| Crystal | Symmetry | Functional | Formation enthalpy [eV/atom] |
|---|---|---|---|
| orthorhombic LiCuZrTe3 | Pnma, #62 | B3LYP | -0.9 |